Computed values

## β-Si3N4(0001) bearing 6.0 NH2 groups and 6.0 NH groups per nm², reaction N-H* + N-Hf(NH2)3* → (N)2Hf(NH2)2* + NH3 (condensation; following N-H* + HfCl4 → N-HfCl3* + HCl and then N-HfCl3* + NH3 → N-HfCl2(NH2)* + HCl and then N-HfCl2(NH2)* + NH3 → N-HfCl(NH2)2* + HCl and then N-HfCl(NH2)2* + NH3 → N-Hf(NH2)3* + HCl; the grafted Hf is bonded to one N and two NH2 of the surface), in-plane supercell area 1.50 nm²
transition-state theory on RPBE//r²SCAN+rVV10 results
remark: not checked against measurements
log10(k/s⁻¹) at 100 °C: 10.6
log10(k/s⁻¹) at 200 °C: 11.1
log10(k/s⁻¹) at 300 °C: 11.4
log10(k/s⁻¹) at 400 °C: 11.6

## monoclinic HfO2 (P21/c), P on O's site, on the O site with 4 Hf neighbours at a mean 2.20 Å, net spin 0 μB at charge +5 and 1 μB at charge +4, in a metastable form at charge +5
r²SCAN results
remark: it has rearranged away from the named sites; one charge is never the lowest (negative U); an unsure charge correction
generalized coordinate change ΔQ, charge states +5/+4: 6.81 amu^½ Å
maximum atomic displacement between charge states +5 and +4: 0.87 Å